Computed values

Y₃PdIn₂Al₃ (space group P6̄2m, No. 189) was studied in DFT (PBEsol), where its N(E) within ~0.2 eV of EF equals 0.307 states/eV per atom, its GH equals 56.97 GPa, its Young's modulus (Voigt–Reuss–Hill average) equals 139.9 GPa, its elastic stiffness coefficient c11 equals 144.8 GPa, its elastic stiffness coefficient c12 equals 48.86 GPa and its elastic stiffness coefficient c13 equals 59.11 GPa.
TiSe2 (space group P63mc) was studied in SCAN+rVV10, where its N(E) within ~0.2 eV of EF equals 0.260 states/eV per atom.
Within DFT (PBEsol), TaAuAl (space group P4/nmm) is found to have a N(E) within ~0.2 eV of EF of 0.488 states/eV per atom, a GH of 52.77 GPa, a Young's modulus (Voigt–Reuss–Hill average) of 142.2 GPa, an elastic stiffness coefficient c11 of 197.6 GPa, an elastic stiffness coefficient c12 of 138.1 GPa and an elastic stiffness coefficient c13 of 121.8 GPa.
Within DFT (PBEsol), Y2SbO2 (space group I4/mmm) (on the lattice of Y2BiO2) is found to have a N(E) within ~0.2 eV of EF of 0.133 states/eV per atom.
Ca₂Mg₃La (space group P4/mmm, No. 123) was studied in DFT-LDA, where its N(E) within ~0.2 eV of EF equals 0.937 states/eV per atom.
Within r2SCAN-L, BaAuAs (space group P6̄m2, No. 187) is found to have a N(E) within ~0.2 eV of EF of 0.071 states/eV per atom.
Ir₂Ni (space group P3̄m1, No. 164) (uniaxial strain ε = +2% along [112̄0]) was studied in DFT (PBEsol), where its N(E) within ~0.2 eV of EF equals 1.312 states/eV per atom, its mean magnitude of the group velocity on the Fermi surface equals 3.881 10⁵ m/s, its largest local magnetic moment (spin contribution) equals 0.000 μ_B, its ΔE vs. the undeformed cell equals 7.685 meV atom⁻¹ and its uniaxial tensile stress (negative in compression) equals 9.098 GPa.
Within vdW-DF-C09, BaIr₂Cu (space group R3m, No. 160) is found to have a N(E) within ~0.2 eV of EF of 1.068 states/eV per atom and a mean magnitude of the group velocity on the Fermi surface of 2.432 10⁵ m/s.
Within rSCAN, SnSi₃ (space group Pmma, No. 51) is found to have a N(E) within ~0.2 eV of EF of 0.088 states/eV per atom.
Within hybrid DFT (HSE06), LaYRhCu (space group Amm2) is found to have a N(E) within ~0.2 eV of EF of 0.537 states/eV per atom and a mean magnitude of the group velocity on the Fermi surface of 4.887 10⁵ m/s.
Within HSE06+D3(BJ), PtSeTe (space group C2/m) (+2.25% shear strain between [010] and [001]) is found to have a N(E) within ~0.2 eV of EF of 0.269 states/eV per atom, a ΔE vs. the undeformed cell of 2.392 meV atom⁻¹ and a shear stress of 1.588 GPa.
CdNbAu₂ (space group P4/mmm, No. 123) was studied in r2SCAN+rVV10, where its N(E) within ~0.2 eV of EF equals 0.592 states/eV per atom and its mean magnitude of the group velocity on the Fermi surface equals 6.233 10⁵ m/s.
Within optB86b-vdW, Ta₅Rh (space group P4/mmm, No. 123) (+2% biaxial strain parallel to (001)) is found to have a N(E) within ~0.2 eV of EF of 0.814 states/eV per atom, a ΔE vs. the undeformed cell of 12.29 meV atom⁻¹ and a half-trace of the in-plane stress tensor (compression negative) of 5.672 GPa.
Within DFT (PBEsol), ε-Ag₃Sn (space group Pmmn, No. 59) (+1% biaxial strain parallel to (001)) is found to have a N(E) within ~0.2 eV of EF of 0.246 states/eV per atom, a ΔE vs. the undeformed cell of 1.450 meV atom⁻¹ and a half-trace of the in-plane stress tensor (compression negative) of 1.185 GPa.
Nb5Mo (space group Cmmm) (-3.6% uniaxial strain along [010]) was studied in hybrid DFT (HSE06) (remark: doubtful: differences from other cells or methods may come from unequal k-meshes, smearings or other settings), where its N(E) within ~0.2 eV of EF equals 0.987 states/eV per atom, its ΔE vs. the undeformed cell equals 5.956 meV atom⁻¹ and its uniaxial tensile stress (negative in compression) equals -1.676 GPa.
Within BEEF-vdW, ScZrSnN (space group P6̄m2, No. 187) (using the ScTiSnN cell parameters) is found to have a N(E) within ~0.2 eV of EF of 0.321 states/eV per atom.
Within r2SCAN+rVV10, BaNiIn (space group P-6m2) is found to have a N(E) within ~0.2 eV of EF of 0.858 states/eV per atom and a mean magnitude of the group velocity on the Fermi surface of 3.963 10⁵ m/s.
Within rev-vdW-DF2+U, Sr₂Pd₃ (space group Immm, No. 71) is found to have a N(E) within ~0.2 eV of EF of 0.358 states/eV per atom.
Within DFT (r2SCAN), Pt₃Ga (space group Pm3̄m, No. 221) (using the Pt₃Sn cell parameters) is found to have a N(E) within ~0.2 eV of EF of 0.747 states/eV per atom and a mean magnitude of the group velocity on the Fermi surface of 3.351 10⁵ m/s.
Within hybrid DFT (HSE06), MoPd₂ (space group Immm, No. 71) (using the TiPd₂ cell parameters) is found to have a N(E) within ~0.2 eV of EF of 0.532 states/eV per atom and a mean magnitude of the group velocity on the Fermi surface of 4.872 10⁵ m/s.
NbW₂Mo₅ (space group I4/mmm, No. 139) was studied in hybrid DFT (HSE06), where its N(E) within ~0.2 eV of EF equals 0.403 states/eV per atom.
2H-TaS₂ (uniaxial strain ε = +3% along [11̄00]) was studied in HSEsol+SOC, where its N(E) within ~0.2 eV of EF equals 0.518 states/eV per atom.
TaTiMo₃ (space group I4mm, No. 107) was studied in DFT (PBEsol), where its N(E) within ~0.2 eV of EF equals 0.834 states/eV per atom, its GH equals 78.24 GPa, its Young's modulus (Voigt–Reuss–Hill average) equals 210.3 GPa, its elastic stiffness coefficient c11 equals 382.7 GPa, its elastic stiffness coefficient c12 equals 149.2 GPa and its elastic stiffness coefficient c13 equals 148.7 GPa.
Ti2Pt3 (space group C2/m) was studied in hybrid DFT (HSE06), where its N(E) within ~0.2 eV of EF equals 0.617 states/eV per atom.